{"formula": "NbSi2", "sg": "P6222", "case": "C40-type structure, fully relaxed shear deformation in the (0001)[-12-10] system", "xc": "r²SCAN", "remark": "not checked against measurements", "shear strain (engineering) at peak stress [%]": 21}
{"formula": "Rh2Si", "sg": "Pnma", "case": "Co2Si-type, b < a < c, (101)[010] shear, all other stress components relaxed", "xc": "GGA-PBEsol", "remark": "not checked against measurements", "shear strain (engineering) at peak stress [%]": 14}
{"formula": "CoSi2", "sg": "Fm-3m", "case": "fluorite phase, (111)[11-2] shear deformation with the remaining strain components free to relax", "xc": "RPBE", "remark": "not checked against measurements; in r2SCAN an instability sets in before the peak", "shear strain (engineering) at peak stress [%]": 31.5}
{"formula": "CSi", "sg": "P63mc", "case": "6H phase, sheared along [-12-10] on (10-10), remaining stresses zero", "xc": "RPBE", "remark": "not checked against measurements", "shear strain (engineering) at peak stress [%]": 28}
{"formula": "NSc", "sg": "Fm-3m", "case": "fully relaxed (111)[11-2] shear deformation", "xc": "GGA-PBEsol", "remark": "not checked against measurements; in r2SCAN an instability sets in before the peak", "shear strain (engineering) at peak stress [%]": 42}